Calculated properties

With PET-MAD-S 1.6 (machine-learned potential), we obtain for the point defect Si$_\text{Al}$ (next to 2 P and 2 Sb) in In$_2$AlPSb$_2$ (Cm, monoclinic) (1 out of 6) a substitutional energy of 1.49 eV.
With DFT-HSE06, we obtain for the point defect Ag$_\text{Cu}$ in Ca$_2$LaCu (P4mm, tetragonal) (1 out of 8) a substitutional energy of -0.31 eV.
With DFT-PBEsol, we obtain for As substituting for Ge (next to 4 Sn) in Sn5Ge7 (P3) (1 in 21) a substitutional energy of 0.00 eV.
With DFT-HSE06, we obtain for the point defect Ge$_\text{O}$ in Li$_2$O (Fm-3m, cubic) (1 out of 16) (remark: doubtful: it includes the strain energy of another functional's geometry) a substitutional energy of 10.52 eV.